Calculated properties

Compound & Space group & Case & Method & Remark & Result & experimental value \\
\hline
Laves phase CsBi2 & Fd-3m & - & PBEsol & - & bulk elastic modulus 31 GPa & - \\
Rb6NiO4 & P63mc & - & PBE+U & - & maximum atom-resolved spin moment 1.780 Bohr magnetons & - \\
Ga3PAsSb & P3m1 & - & RPBE & - & volume 26.0 Å^3/atom & - \\
Mg4ZnSe5 & I4/m & - & MACE-MPA-0 (machine-learned potential) & - & bulk elastic modulus 63 GPa & - \\
YLuCl6 & P-6 & - & PBEsol & - & formation energy -2.29 eV per atom & - \\
AgCu3Co2Sn2 & Amm2 & - & PBE & - & formation energy 0.13 eV per atom & - \\
wurtzite AlP & - & - & GFN1-xTB (tight binding) & - & bulk elastic modulus 69 GPa & AlP (F-43m): bulk modulus 95 GPa \\
ZrTiSi4 & C2/m & +1% biaxial strain in the (010) plane & LDA & - & electronic DOS in a window of about ±0.4 eV centered on the Fermi energy 0.316 states/eV per atom & - \\
Ba2TiSnO6 & P4/mmm & -2.4% biaxial strain in the (100) plane, other dimensions held & r²SCAN & - & calculated min. direct gap 2.534 eV & - \\
PbSi3C3Sn & P3m1 & - & r2SCAN+rVV10 & - & formation energy 0.38 eV per atom & - \\
Li3Cl2Br & P-6m2 & - & MACE-MPA-0 (machine-learned potential) & - & formation energy -1.77 eV per atom & - \\
BiSbS3 & Immm & at 4 GPa & rev-vdW-DF2 & - & volume 22.8 Å^3/atom & - \\
TbY2O4Cl & P4/mmm & - & PBE & - & net magnetic moment μ 0.76 μB per atom & - \\
4H-GeC & P63mc & +2% (0001) biaxial strain, out-of-plane dimension fixed & LDA+SOC & - & effective mass of electrons 0.37 mₑ & - \\
NiO2 & Fd-3m & -1% biaxial strain parallel to (001) & PBE & - & total energy per atom referenced to zero strain 1.181 meV atom⁻¹; mean in-plane stress σ∥ (positive = tensile) -1.531 GPa & - \\
NiCo2Si6 & P-3m1 & - & PBEsol & - & electronic DOS in a window of about ±0.2 eV centered on the Fermi energy 0.229 states/eV per atom & - \\
KSrNbPO6 & F-43m & - & MACE-MPA-0 (machine-learned potential) & without LO-TO splitting & maximum zone-center phonon frequency (no LO-TO splitting) 656 1/cm & - \\
Pt3Pd2Ge2Si3 & Cmmm & - & PBEsol & - & electronic DOS in a window of about ±0.2 eV centered on the Fermi energy 0.360 states/eV per atom & - \\
KCaCO3F & P-6m2 & -3.6% biaxial strain parallel to (0001) & GLLB-SC & - & calculated min. direct gap 8.515 eV & - \\
VNbO4 & Cmmm & - & PBEsol & - & density 5.323 g/cm3; average nearest-neighbour interatomic distance 1.979 Å; cell length a 6.571 Å; unit cell dimension b 6.661 Å; length of lattice vector c 2.962 Å; minimum nearest-neighbour distance for V 1.970 Å & - \\
HfZrO4 & Pmmn & +2.4% biaxial strain parallel to (001) & PBE & - & calculated min. direct gap 3.838 eV & - \\
YPb3 & Pm-3m & - & PET-MAD-S 1.6 (machine-learned potential) & - & shear modulus (VRH average) 6.89 GPa; E_Hill 19.81 GPa; C11 54.78 GPa; C12 50.41 GPa; C44 14.14 GPa; Hill-averaged Poisson ratio 0.436 & - \\
CaMn2PAs & P3m1 & - & MACE-MPA-0 (machine-learned potential) & - & C44 50.85 GPa & - \\
ZrAlB4 & Pmmm & - & PET-OMat-S (machine-learned potential) & - & bulk elastic modulus 187 GPa & - \\